DFT results

Calculations on the initial uptake of MoO2Cl2 with no inhibitor on Si(100)-(2×1) with H-Si-Si-H dimers versus OH-terminated amorphous HfO2 (6.7 groups/nm²) (precursor pressure at the surface 10 Pa) with transition-state theory on HSE06-D3(BJ)//r2SCAN+rVV10 (no better than guessing on published processes) (remark: r2SCAN+rVV10 missed its lab check on sticking probabilities; first steps on ideal surfaces, not a film's selectivity; one patch of a glass that a learned potential made; the limits are for a further step that takes 1 s or no time; this approach missed its lab check on selectivity; uptake on H-terminated Si may be too low) yield a lower limit of log₁₀[r_uptake(H-terminated Si)/r_uptake(HfO2)] at 250 °C of -8.7, a lower limit of log₁₀[r_uptake(H-terminated Si)/r_uptake(HfO2)] at 400 °C of -7.6, a lower limit of log₁₀[r_uptake(H-terminated Si)/r_uptake(HfO2)] at 550 °C of -6.8, an upper bound on log₁₀[r_uptake(H-terminated Si)/r_uptake(HfO2)] at T = 250 °C of -6.0, an upper bound on log₁₀[r_uptake(H-terminated Si)/r_uptake(HfO2)] at T = 400 °C of -5.7 and an upper bound on log₁₀[r_uptake(H-terminated Si)/r_uptake(HfO2)] at T = 550 °C of -5.4.